DFT results

Formula	Symmetry	Theory	Remark	Highest optical phonon frequency at Γ [cm-1]
AgSnBi	I4mm	PET-OMAD-S (machine-learned potential)	without LO-TO splitting	112
Rb2AgRhCl6	Fm-3m	PET-OMat-S (machine-learned potential)	without LO-TO splitting	296
Nb8Co	I4/mmm	r²SCAN	without LO-TO splitting	227
La3Ag3In	P-1	PBEsol	doubtful: it relaxed to a cell whose proportions differ from the given one's by over 8%; without LO-TO splitting	175
Hf2PdGe2	P4/mbm	PBEsol	without LO-TO splitting	277
RaCd2Sb2	P-3m1	PBEsol	without LO-TO splitting	136
BaAu2GaGe	P4/nmm	PET-OMat-S (machine-learned potential)	without LO-TO splitting	152
RbGeSbBr6	P312	SevenNet-0 (machine-learned potential)	without LO-TO splitting	151
Bi3AsTe3	P21/m	PBEsol	without LO-TO splitting	145
CaAg2Ga	Pnma	MACE-MPA-0 (machine-learned potential)	without LO-TO splitting	181
CoPt2Ni2	R3m	MACE-MPA-0 (machine-learned potential)	without LO-TO splitting	251
ordered Rb0.2K0.8F	C2/m	PBEsol	without LO-TO splitting	252
Ba8AuIn2	C2/m	PBEsol	without LO-TO splitting	96
Fe2Pd3Ni	C2/m	r²SCAN	without LO-TO splitting	230
Pd3Au3Ag	P63/m	PET-OMat-S (machine-learned potential)	without LO-TO splitting	172
ordered In0.8Al0.2P0.2Sb0.8	Imm2	PBEsol	without LO-TO splitting	325
ScNiAlN	P4/nmm	PET-OMat-S (machine-learned potential)	without LO-TO splitting	673
Al2WO6	P-31m	PET-OMAD-S (machine-learned potential)	without LO-TO splitting	857
Zr4FeCu3	P4/mmm	r²SCAN	doubtful; without LO-TO splitting	207
Ba4PdCuZn2	P-6m2	PBEsol	without LO-TO splitting	172
Ga3SeS2	Cm	PET-OMAD-S+D3(BJ) (machine-learned potential)	without LO-TO splitting	354
Ta4FeCo	I422	SevenNet-0 (machine-learned potential)	without LO-TO splitting	239
YCuO3	Pbcm	PBEsol	without LO-TO splitting	696
Ti2Nb2In	C2/m	PET-OMAD-S (machine-learned potential)	without LO-TO splitting	214